{"formula": "fergusonite lutetium tantalate", "sg": "C2/c", "xc": "r2SCAN", "E_f [eV/atom]": -3.6}
{"formula": "Hg₄BeTe₅", "sg": "Cm", "xc": "PBEsol", "E_f [eV/atom]": -0.2}
{"formula": "stannite GaCuZn₂S₄", "xc": "HSE06", "E_f [eV/atom]": -0.8}
{"formula": "Co₉Zr₂Hf", "sg": "R3̄m", "xc": "r2SCAN", "E_f [eV/atom]": -0.1}
{"formula": "Ag₂YLaO₂", "sg": "Imma", "xc": "r2SCAN", "E_f [eV/atom]": -2.2}
{"formula": "SnZn₄SiGe₂P₈", "sg": "Cm", "xc": "PET-OMAD-S (machine-learned potential)", "E_f [eV/atom]": -0.2}
{"formula": "TiHf₂S₄Se₂", "sg": "Cm", "xc": "PET-MAD-S 1.6 (machine-learned potential)", "remark": "doubtful: it includes the strain energy of another functional's geometry", "E_f [eV/atom]": -1.6}
{"formula": "Pt₂CaGeSi", "sg": "P4/nmm", "xc": "vdW-DF3-opt2", "remark": "doubtful: it includes the strain energy of another functional's geometry", "E_f [eV/atom]": -0.9}
{"formula": "SrBaSb₂O₇", "sg": "Amm2", "xc": "r2SCAN", "E_f [eV/atom]": -2.2}
{"formula": "Al₆P₅Sb", "sg": "P3m1", "xc": "TPSS", "remark": "doubtful: it includes the strain energy of another functional's geometry", "E_f [eV/atom]": -0.5}
{"formula": "CoIr", "sg": "R3̄m", "xc": "LDA", "remark": "doubtful: it includes the strain energy of another functional's geometry", "E_f [eV/atom]": 0.1}
{"formula": "IrAl3", "sg": "Pnma", "xc": "r2SCAN", "remark": "doubtful: it relaxed to a cell whose proportions differ from the given one's by over 8%", "E_f [eV/atom]": -0.7}